Simulation summary

## amorphous In-Ga oxide (In:Ga = 2:1), O atom (bonded to 1 In and 2 Ga; 2.39 Å from the defect) at an O vacancy holding one H (charge -1; as H on metal; the missing O was bonded to 2 In and 2 Ga; nearest metals In at 1.6 Å, In at 2.0 Å, Ga at 2.2 Å, Ga at 3.0 Å and Ga at 3.3 Å)
HSE06 on r2SCAN geometries results
remark: such values missed their lab check; a learned potential made the glass; it may ionize in a larger cell; metals trap two of the electrons, and in HSE06 such forms are almost never as stable as charge +1; includes a lasting rearrangement of the glass
¹⁷O quadrupolar coupling constant C_Q: 5.86 MHz

## amorphous In-Ga-Zn oxide (In:Ga:Zn = 1:3:6), O atom (bonded to 2 In and 1 Ga; 3.69 Å from the defect) at two interstitial H from a split H2 (charge 0; as one H on metal and a hydroxyl; the metals nearest to either H are Zn at 1.7 Å, Zn at 1.8 Å, Ga at 2.3 Å, Zn at 2.5 Å and In at 2.7 Å)
HSE06 on r2SCAN geometries results
remark: such values missed their lab check; a learned potential made the glass
¹⁷O quadrupolar coupling constant C_Q: 2.66 MHz

## a-InGaO (In:Ga = 1:5), O atom (bonded to 3 Ga; 2.82 Å from the defect) at interstitial H (charge -1; as a hydroxyl; nearest metals Ga at 2.5 Å, Ga at 2.5 Å, Ga at 2.6 Å, Ga at 2.6 Å and Ga at 2.9 Å)
HSE06 on r2SCAN geometries results
remark: such values missed their lab check; a learned potential made the glass; metals trap two of the electrons, and in HSE06 such forms are almost never as stable as charge +1; includes a lasting rearrangement of the glass
¹⁷O quadrupolar coupling constant C_Q: 5.84 MHz

## a-GaZnO (Ga:Zn = 1:1), O atom (bonded to 1 Ga and 3 Zn; 3.47 Å from the defect) at an O vacancy holding one H (charge +1; as H on metal; the missing O was bonded to 1 Ga and 3 Zn; nearest metals Zn at 2.0 Å, Zn at 2.0 Å, Ga at 2.1 Å, Zn at 2.1 Å and Ga at 3.2 Å)
HSE06 on r2SCAN geometries results
remark: such values missed their lab check; a learned potential made the glass
¹⁷O quadrupolar coupling constant C_Q: -2.45 MHz

## low-density amorphous structure of InGaZnO4 at 5.24 grams per cubic centimetre, O atom (bonded to 1 In, 1 Ga and 1 Zn; 3.37 Å from the defect) at an O vacancy holding one H (charge -1; as H on metal; the missing O was bonded to 1 In, 1 Ga and 1 Zn; nearest metals Ga at 1.5 Å, Zn at 1.7 Å, In at 2.3 Å, Zn at 3.0 Å and Zn at 3.3 Å)
r²SCAN results
remark: such values missed their lab check; a learned potential made the glass; it may ionize in a larger cell; metals trap two of the electrons, and in HSE06 such forms are almost never as stable as charge +1
¹⁷O quadrupolar coupling constant C_Q: 4.83 MHz
quadrupole asymmetry parameter η: 0.52

## amorphous In-Ga-Zn oxide (In:Ga:Zn = 3:1:1), O atom (bonded to 2 In and 2 Zn; 3.46 Å from the defect) at an O vacancy (charge +2; the missing O was bonded to 2 In and 2 Zn; nearest metals In at 2.0 Å, In at 2.2 Å, Zn at 2.6 Å, Zn at 2.9 Å and Zn at 3.1 Å)
HSE06 on r2SCAN geometries results
remark: such values missed their lab check; a learned potential made the glass; includes a lasting rearrangement of the glass
¹⁷O quadrupolar coupling constant C_Q: -2.30 MHz

## amorphous In-Ga-Zn oxide (In:Ga:Zn = 1:4:1), O atom (bonded to 2 In and 1 Ga; 3.76 Å from the defect) at an O vacancy (charge +2; the missing O was bonded to 2 Ga and 1 Zn; nearest metals Ga at 1.9 Å, Zn at 2.1 Å, Ga at 2.6 Å, Ga at 3.4 Å and Ga at 3.4 Å)
r²SCAN results
remark: such values missed their lab check; a learned potential made the glass; includes a lasting rearrangement of the glass
¹⁷O quadrupolar coupling constant C_Q: 5.24 MHz
quadrupole asymmetry parameter η: 0.53

## a-InGaO (In:Ga = 1:2), O atom (bonded to 2 In and 1 Ga; 2.57 Å from the defect) at an O vacancy holding one H (charge +1; as H on metal; the missing O was bonded to 1 In and 3 Ga; nearest metals Ga at 1.9 Å, Ga at 1.9 Å, Ga at 2.2 Å, In at 2.3 Å and Ga at 3.4 Å)
HSE06 on r2SCAN geometries results
remark: such values missed their lab check; a learned potential made the glass
¹⁷O quadrupolar coupling constant C_Q: -4.17 MHz

## a-In–Ga–Zn–O with cation ratio In:Ga:Zn = 2:3:1, O atom (bonded to 1 In and 2 Ga; 2.81 Å from the defect) at an O vacancy holding two H (charge +2; as one H on metal and a hydroxyl; the missing O was bonded to 2 In and 1 Ga; nearest metals Ga at 1.8 Å, In at 2.1 Å, In at 2.5 Å, Ga at 2.9 Å and Zn at 3.1 Å)
LAK on r2SCAN geometries results
remark: such values missed their lab check; a learned potential made the glass
¹⁷O quadrupolar coupling constant C_Q: 5.33 MHz

## a-InZnO (In:Zn = 1:2), O atom (bonded to 1 In and 3 Zn at 1.94 to 2.14 Å), melt-quench model no. 5, without defects
LAK on r2SCAN geometries results
remark: such values missed their lab check; a learned potential made the glass
¹⁷O quadrupolar coupling constant C_Q: -1.22 MHz

## amorphous In-Ga oxide (In:Ga = 3:1), O atom (bonded to 4 In; 2.66 Å from the defect) at interstitial H (charge -1; as H on metal; nearest metals In at 1.9 Å, In at 1.9 Å, In at 2.4 Å, In at 3.1 Å and In at 3.2 Å)
LAK on r2SCAN geometries results
remark: such values missed their lab check; a learned potential made the glass; usually not the lowest form at this charge; the sign means little, as η is near 1
¹⁷O quadrupolar coupling constant C_Q: -1.62 MHz

## amorphous In-Ga-Zn oxide (In:Ga:Zn = 2:1:3), O atom (neighbours Zn at 2.04 Å (which has 5 O), In at 2.07 Å (4 O), In at 2.12 Å (5 O), Zn at 2.14 Å (5 O); 2.73 Å from the defect) at an O vacancy (charge 0; the missing O was bonded to 2 In and 1 Zn; nearest metals In at 1.7 Å, In at 2.2 Å, Zn at 2.4 Å, In at 3.0 Å and In at 3.1 Å)
r²SCAN results
remark: such values missed their lab check; a learned potential made the glass; the sign means little, as η is near 1
¹⁷O quadrupolar coupling constant C_Q: 3.48 MHz
quadrupole asymmetry parameter η: 1

## a-InZnO (In:Zn = 2:1), O atom (bonded to 3 In and 1 Zn; 3.22 Å from the defect) at an O vacancy holding one H (charge +1; as H on metal; the missing O was bonded to 4 In; nearest metals In at 1.9 Å, In at 2.1 Å, In at 2.4 Å, In at 2.6 Å and In at 3.3 Å)
r²SCAN results
remark: such values missed their lab check; a learned potential made the glass
¹⁷O quadrupolar coupling constant C_Q: 2.75 MHz
quadrupole asymmetry parameter η: 0.56

## a-In–Ga–Zn–O with cation ratio In:Ga:Zn = 3:1:2, O atom (bonded to 2 In and 2 Zn; 3.06 Å from the defect) at an O vacancy (charge +2; the missing O was bonded to 2 In and 1 Zn; nearest metals Zn at 2.2 Å, In at 2.6 Å, In at 2.6 Å, Zn at 2.9 Å and In at 3.1 Å)
HSE06 on r2SCAN geometries results
remark: such values missed their lab check; a learned potential made the glass
¹⁷O quadrupolar coupling constant C_Q: -2.07 MHz

## a-InZnO (In:Zn = 5:1), O atom (neighbours In at 2.08 Å (which has 5 O), In at 2.09 Å (5 O), Zn at 2.18 Å (5 O), In at 2.38 Å (5 O); 1.88 Å from the defect) at an O vacancy (charge +2; the missing O was bonded to 2 In and 1 Zn; nearest metals Zn at 2.3 Å, In at 2.3 Å, In at 2.5 Å, Zn at 3.0 Å and Zn at 3.1 Å)
HSE06 on r2SCAN geometries results
remark: such values missed their lab check; a learned potential made the glass; the sign means little, as η is near 1
¹⁷O quadrupolar coupling constant C_Q: -3.73 MHz
quadrupole asymmetry parameter η: 0.90

## amorphous Ga-Zn oxide (Ga:Zn = 5:1), O atom (bonded to 3 Ga; 3.49 Å from the defect) at interstitial H (charge -1; as a hydroxyl; nearest metals Ga at 2.3 Å, Ga at 2.4 Å, Ga at 2.6 Å, Zn at 2.7 Å and Ga at 3.1 Å)
HSE06 on r2SCAN geometries results
remark: such values missed their lab check; a learned potential made the glass; metals trap two of the electrons
¹⁷O quadrupolar coupling constant C_Q: 5.28 MHz

## amorphous In-Ga-Zn oxide (In:Ga:Zn = 4:1:1), O atom (bonded to 2 In and 2 Zn at 1.97 to 2.29 Å), defect-free, quenched sample 5
LAK on r2SCAN geometries results
remark: such values missed their lab check; a learned potential made the glass; the sign means little, as η is near 1
¹⁷O quadrupolar coupling constant C_Q: -1.72 MHz

## amorphous In-Ga-Zn oxide (In:Ga:Zn = 10:1:1), O atom (bonded to 4 In; 3.60 Å from the defect) at an O vacancy (charge 0; the missing O was bonded to 4 In; nearest metals In at 1.5 Å, In at 1.9 Å, In at 2.4 Å, In at 2.6 Å and In at 3.7 Å)
LAK on r2SCAN geometries results
remark: such values missed their lab check; a learned potential made the glass; includes a lasting rearrangement of the glass
¹⁷O quadrupolar coupling constant C_Q: 1.99 MHz

## amorphous In2O3, O atom (bonded to 4 In at 2.14 to 2.32 Å), defect-free, quenched sample 7
LAK on r2SCAN geometries results
remark: such values missed their lab check; a learned potential made the glass
¹⁷O quadrupolar coupling constant C_Q: 2.25 MHz

## a-GaZnO (Ga:Zn = 1:5), O atom (bonded to 4 Zn; 3.10 Å from the defect) at an O vacancy (charge +2; the missing O was bonded to 4 Zn; nearest metals Zn at 2.3 Å, Zn at 2.4 Å, Zn at 2.6 Å, Zn at 3.3 Å and Zn at 3.4 Å)
HSE06 on r2SCAN geometries results
remark: such values missed their lab check; a learned potential made the glass
¹⁷O quadrupolar coupling constant C_Q: -1.31 MHz

## amorphous In-Ga-Zn oxide (In:Ga:Zn = 2:1:2), O atom (bonded to 1 In, 1 Ga and 2 Zn at 1.80 to 2.23 Å), defect-free, quenched sample 6
r2SCAN with semicore states results
remark: such values missed their lab check; a learned potential made the glass
¹⁷O quadrupolar coupling constant C_Q: -2.67 MHz

## a-GaZnO (Ga:Zn = 1:2), O atom (bonded to 4 Zn; 2.13 Å from the defect) at an O vacancy with one H 3.9 Å away (charge -1; as H on metal; the missing O was bonded to 4 Zn; the metals nearest to the vacant site are Zn at 1.6 Å, Zn at 1.8 Å, Zn at 1.9 Å, Zn at 2.1 Å and Zn at 2.9 Å)
HSE06 on r2SCAN geometries results
remark: such values missed their lab check; a learned potential made the glass; it may ionize in a larger cell; metals trap two of the electrons, and in HSE06 such forms are almost never as stable as charge +1
¹⁷O quadrupolar coupling constant C_Q: 0.44 MHz

## a-In–Ga–Zn–O with cation ratio In:Ga:Zn = 1:2:1, O atom (bonded to 3 In and 1 Ga; to 2 In and 1 Ga without the defect; 3.45 Å from the defect) at an O vacancy (charge +2; the missing O was bonded to 2 In, 1 Ga and 1 Zn; nearest metals In at 2.3 Å, In at 2.5 Å, Ga at 2.5 Å, Zn at 2.5 Å and In at 3.3 Å)
r²SCAN results
remark: such values missed their lab check; a learned potential made the glass
¹⁷O quadrupolar coupling constant C_Q: 2.74 MHz
quadrupole asymmetry parameter η: 0.64

## a-InZnO (In:Zn = 1:1), O atom (bonded to 4 In at 2.09 to 2.33 Å), melt-quench model no. 5, without defects
r2SCAN with semicore states results
remark: such values missed their lab check; a learned potential made the glass
¹⁷O quadrupolar coupling constant C_Q: -3.33 MHz

## a-InZnO (In:Zn = 1:3), O atom (bonded to 1 In and 3 Zn at 1.93 to 2.12 Å), melt-quench model no. 6, without defects
LAK on r2SCAN geometries results
remark: such values missed their lab check; a learned potential made the glass
¹⁷O quadrupolar coupling constant C_Q: 2.03 MHz

## a-InGaO (In:Ga = 1:1), O atom (bonded to 2 In and 1 Ga; 3.99 Å from the defect) at an O vacancy (charge +2; the missing O was bonded to 2 In and 2 Ga; nearest metals Ga at 2.0 Å, Ga at 2.1 Å, In at 2.4 Å, In at 2.5 Å and Ga at 3.2 Å)
HSE06 on r2SCAN geometries results
remark: such values missed their lab check; a learned potential made the glass
¹⁷O quadrupolar coupling constant C_Q: 4.42 MHz